(131) Y2ZrN3 surface (space group C2/m, no. 12) | r²SCAN | WF: 1.68 eV
(103) MgAu7Al2 surface (space group I4/mmm, no. 139) | r²SCAN | WF: 4.78 eV
CrIr3 (space group Pm-3m), (111) surface | r²SCAN | WF: 5.16 eV
(111) Mn3Al surface (space group I4/mmm, no. 139) | r²SCAN | WF: 4.24 eV
NaPb2S3 (space group Immm), (103) surface | r²SCAN | WF: 5.02 eV
(110) Y5AlSe4 surface (space group I4/m, no. 87) | r²SCAN | WF: 2.58 eV
Ba3PdIn2 (space group C2/c), (130) surface | r²SCAN | WF: 2.07 eV
(111) TiCoPt surface (space group P4/nmm, no. 129) | r²SCAN | WF: 4.40 eV